With hybrid DFT (HSE06), we obtain for Sc/H co-substituted polar orthorhombic ZrO2, Sc at 6.25% of the cation sublattice and H at 3.12% of the anion sublattice (at zero stress, single quasirandom Zr30Sc2O62H2 supercell without domain walls, tensor axes: 1 long axis, 3 along P (P = 0 in fluorite)) (remark: not checked against measurements) a piezoelectric coefficient e33 of -1.22 C/m², a piezoelectric coefficient e31 of -1.83 C/m², a piezoelectric coefficient e32 of -1.68 C/m², a piezoelectric coefficient e15 of -0.31 C/m² and a piezoelectric coefficient e24 of 0.55 C/m².
Calculations on S-doped wurtzite Zn0.67Mg0.33O (8.33% anion substitution) (no applied stress, one SQS realization with cell contents Zn32Mg16O44S4, uniformly poled (one domain)) with r2SCAN+rVV10 (remark: not checked against measurements) yield a piezoelectric coefficient e33 of 1.37 C/m², a piezoelectric coefficient e31 of -0.60 C/m², a piezoelectric coefficient e15 of -0.46 C/m² and an effective piezoelectric stress coefficient e31,f of a clamped film of -1.32 C/m².
Calculations on Ba-doped polar orthorhombic Hf0.75Zr0.25O2 (Pca2₁) with Ba on 6.25% of cation sites and charge-compensating vacancies on 3.12% of O sites (at zero stress, single quasirandom Hf23Zr7Ba2O62 supercell without domain walls, tensor axes: 1 long axis, 3 along P (P = 0 in fluorite)) with DFT (r2SCAN) (remark: not checked against measurements) yield a piezoelectric coefficient e33 of -1.38 C/m², a piezoelectric coefficient e31 of -1.79 C/m², a piezoelectric coefficient e32 of -1.87 C/m², a piezoelectric coefficient e15 of -0.40 C/m² and a piezoelectric coefficient e24 of 0.46 C/m².
With r2SCAN+rVV10, we obtain for Sr/Sn co-substituted wurtzite GaN with cation-site fractions of 16.7% Sr and 16.7% Sn (no applied stress, one SQS realization with cell contents Ga32Sr8Sn8N48, uniformly poled (one domain)) (remark: not checked against measurements; the gap is narrow, which makes responses unsure; linear only in small strains; functionals disagree widely) a piezoelectric coefficient e33 of 0.32 C/m².
With r2SCAN+rVV10, we obtain for Al,W-codoped polar orthorhombic HfO2 (Pca2₁) with 12.5% Al and 6.25% W on the cation sites (at zero stress, single quasirandom Hf26Al4W2O64 supercell without domain walls, tensor axes: 1 long axis, 3 along P (P = 0 in fluorite)) (remark: not checked against measurements) a piezoelectric coefficient e33 of -2.07 C/m², a piezoelectric coefficient e31 of -3.41 C/m², a piezoelectric coefficient e32 of -2.15 C/m², a piezoelectric coefficient e15 of -0.64 C/m² and a piezoelectric coefficient e24 of 0.55 C/m².
With DFT (LDA), we obtain for Y,W-codoped polar orthorhombic HfO2 (Pca2₁) with 12.5% Y and 6.25% W on the cation sites (at zero stress, single quasirandom Hf26Y4W2O64 supercell without domain walls, tensor axes: 1 long axis, 3 along P (P = 0 in fluorite)) (remark: not checked against measurements) a piezoelectric coefficient e33 of -1.67 C/m², a piezoelectric coefficient e31 of -1.61 C/m², a piezoelectric coefficient e32 of -1.49 C/m², a piezoelectric coefficient e15 of -0.19 C/m² and a piezoelectric coefficient e24 of 0.69 C/m².
With DFT (LDA), we obtain for polar orthorhombic (Pca21) HfO2 with La on 12.5% of the cation sites and F on 6.25% of the anion sites (stress-free, one quasi-random Hf28La4O60F4 cell, single domain, axis 1 the long one and 3 along the polarization as counted from fluorite) (remark: not checked against measurements) a piezoelectric coefficient e33 of -1.14 C/m², a piezoelectric coefficient e31 of -1.11 C/m², a piezoelectric coefficient e32 of -1.00 C/m², a piezoelectric coefficient e15 of -0.07 C/m² and a piezoelectric coefficient e24 of 0.61 C/m².